DFT results

GGA-PBE run on La2Tl (P6_3/mmc) finished: total magnetic moment per atom = 0.11 μB per atom
r²SCAN run on NiPtGe (P4/nmm), (101) surface plane, no spin finished: surface energy = 1.12 J/m^2
r²SCAN run on InGeBO5 (C2/c) finished: mean atomic volume = 9.4 Å^3/atom
r²SCAN run on KPb4LaF12 (Cmmm) finished: total magnetic moment per atom = 0.00 μB per atom
vdW-DF-cx run on Be4TeSe3 (P-43m) finished: formation energy from the elements = -0.69 eV per atom
r²SCAN run on ThRhGe (Pnma) finished: formation energy from the elements = -0.95 eV per atom
HSE run on InOBr (P4/nmm) finished: calculated bandgap = 2.14 eV
VASP (PBEsol) run on WS2–WSe2 alloy (40% WSe2) doped with As to 10^18 cm⁻³ and grown at 1100 °C at anion share 0.1 finished: log10 p (cm^-3) = 17.65, acceptor ionization energy = 0.0974 eV, decimal logarithm of the solubility in atoms per cubic centimetre = 19.97, solute supersaturation Δμ = -0.745 eV
VASP (PBEsol with hybrid band edges) run on c-BN with 10^16.8 cm⁻³ of Be incorporated during growth (1700 °C, anion share 1, 10^−0.5 bar hydrogen) and a subsequent anneal at 700 °C (remark: hydrogen from H2 or its compound with the anion, whichever gives it the lower chemical potential; in holes, at the solubility limit) finished: log₁₀ of the upper limit on doping in cm⁻³ = 16.17
DD-r²SCANH run on CaTiF6 (R-3) finished: calculated bandgap = 11.08 eV
r²SCAN+rVV10 run on 1T-SnS2 finished: theoretical density = 4.39 g cm⁻³, atomization energy per atom = 3.73 eV per atom; vs experiment: density = 4.5 g/cm³ (berndtite, synthetic), cohesive energy = 3.49 eV per atom (heats of formation)
Our DFT code (PBEsol) run on defect complex in monoclinic HfO2 obtained by removing 2 O and introducing 1 C and 2 N (structure 717642) finished: E − E_start = -4.13 eV
r²SCAN run on ScOsSi (P4/nmm) finished: mean atomic volume = 17.5 Å^3/atom
r²SCAN run on ThOs2SiC (Cmcm) finished: theoretical density = 13.59 g cm⁻³, energy above the convex hull of competing phases = -54 meV per atom, atomization energy per atom = 7.44 eV per atom, N(E_F) = 0.34 per eV per atom
HSE run on Ga2TeS2 (I4_1md) finished: calculated direct gap E_g^dir = 3.12 eV
r²SCAN+rVV10 run on CsSbO2 (C2/c), (110) surface plane finished: surface energy = 0.30 J/m^2
r²SCAN+rVV10 run on CeAsH (P6_3/mmc), (10-13) surface plane (remark: may be polar) finished: surface energy = 1.37 J/m^2
r²SCAN run on K2CdF4 (Pbam) finished: theoretical density = 3.68 g cm⁻³, energy above the convex hull of competing phases = 0 meV per atom, atomization energy per atom = 3.67 eV per atom
r²SCAN run on LaPdGe2 (Cmcm), (001) surface plane finished: work function = 3.77 eV
r²SCAN run on DyBi3O6 (R-3), (11-20) surface (remark: 4f levels left out) finished: ionization potential = 4.97 eV
HSE run on Li4Re4O8BrF15 (Pm) finished: calculated bandgap = 3.44 eV
r²SCAN run on LaAgO2 (R-3m) finished: energy above the convex hull of competing phases = 23 meV per atom
r²SCAN+rVV10 run on LaPt (P-6m2) finished: total magnetic moment per atom = 0.00 μB per atom
Band-to-band tunnelling model with HSE06 gap and PBE momentum matrix elements run on 3-µm-thick 2H-AlN drift layer doped to 1 × 10¹⁶ cm⁻³ finished: common logarithm of the tunnelling current at the onset of breakdown = -11.3 A/cm²
VASP (PBEsol) run on silicon containing 10^19.8 gallium atoms per cm³ and grown at 1000 °C (remark: in holes, at the solubility limit) finished: log₁₀ of the upper limit on doping in cm⁻³ = 20.06
r²SCAN+rVV10 run on CsPt4P3 (P4/mmm) finished: theoretical density = 10.38 g cm⁻³, energy above the convex hull of competing phases = 143 meV per atom, atomization energy per atom = 4.96 eV per atom, N(E_F) = 0.59 per eV per atom
PBE0 run on Ag2BeCl4 (Fd-3m) finished: mean atomic volume = 21.2 Å^3/atom
r²SCAN+rVV10 run on Y2HfTe5 (C2/m) finished: theoretical density = 6.03 g cm⁻³, energy above the convex hull of competing phases = 62 meV per atom, atomization energy per atom = 4.85 eV per atom
Our DFT code (r²SCAN) run on SnSe, doped with 10^18.9 cm⁻³ Na, grown at 550 °C with anion share 1 finished: log10 p (cm^-3) = 20.13, log₁₀(compensating charge density/cm⁻³) = 14.27, solute supersaturation Δμ = -0.356 eV
HSE run on BiGaO3 (R-3) finished: calculated direct gap E_g^dir = 4.23 eV
r²SCAN run on CdPbP14 (Pnma) finished: formation energy from the elements = -0.10 eV per atom
r²SCAN run on CdB2O4 (P63) finished: total magnetic moment per atom = 0.00 μB per atom